First-principles data

We ran rev-vdW-DF2 on NH adsorbed on Si/Ti-terminated C54-TiSi2(131) (axes a < b < c) (remark: this method missed its lab check) and found that its formation energy with NH<sub>3</sub>(g) and H<sub>2</sub>(g) as reference states is -1.26 eV. We ran rev-vdW-DF2 on CH<sub>3</sub>N(C)CH<sub>2</sub>CHNC* on Al/Co-terminated CoAl(110) (remark: this method missed its lab check) and found that its formation energy E<sub>f</sub> with respect to gaseous CH<sub>4</sub>, NH<sub>3</sub> and H<sub>2</sub> is 5.60 eV. When interstitial fluorine in amorphous indium gallium oxide (In:Ga = 1:1) (site of a threefold-coordinated fluoride anion at charge -1, F bound to Ga at 2.02 and 2.06 Å and In at 2.40 Å, E<sub>F</sub> at the bottom of the conduction band, ½F<sub>2</sub> reference) is calculated with HSE06 (relaxed in HSE06) (remark: a learned potential made the glass; not checked against measurements; one site in one model), the E<sub>f</sub> (q = -1) is -2.91 eV. When the O-site F dopant in amorphous InGaZnO (In/Ga/Zn = 2/1/1) (mean over sites, Fermi level at the conduction band minimum, against ½F<sub>2</sub> and ½O<sub>2</sub>) is calculated with HSE06 (remark: a learned potential made the glass; not checked against measurements; the sites that gave a value needn't be typical; some sites trap no further electrons; some of its traps are shallow in r2SCAN, and may ionise in a larger cell), the E<sub>f</sub> (q = -1) is 0.75 eV. When a substitutional fluorine impurity (F_O) in amorphous InGaZnO<sub>4</sub> prepared by melt quenching at 270 K/ps (where the host O had bonds of 1.89 Å to Ga and 2.04, 2.04 and 2.10 Å to Zn, Fermi level at the bottom of the conduction band, with respect to 1/2 F<sub>2</sub> and 1/2 O<sub>2</sub>) is calculated with DD-PBE0 (remark: a learned potential made the glass; not checked against measurements; one site in one model; may include the glass's own relaxation), the E<sub>f</sub> (q = +1) is -0.76 eV. We ran r2SCAN+rVV10//rev-vdW-DF2 on adsorbed CH on Ru(10-15) (remark: the same calculation in rev-vdW-DF2 missed its lab check) and found that its formation energy with CH<sub>4</sub>(g) and H<sub>2</sub>(g) as reference states is 0.41 eV. When adsorbed H atom on Si-precovered Mo(321), Si precoverage 16.2 × 10¹⁴ cm⁻² (A = 1.11 nm²) is calculated with optB88-vdW//rev-vdW-DF2 (remark: the same calculation in rev-vdW-DF2 missed its lab check on clean surfaces), the reaction energy of formation from gaseous H<sub>2</sub> is -0.18 eV and the adsorption energy relative to that on the clean surface (positive = destabilized) is 0.58 eV. When Ta vacancy (V_Ta) in amorphous TaN (mean of the per-site values) is calculated with PBEsol on r2SCAN geometries (remark: not checked against measurements; a learned potential made the glass; sites were chosen for an easy hop of the host's atom), the E<sub>vac</sub>^f (reference: elemental bulk Ta) is 2.39 eV.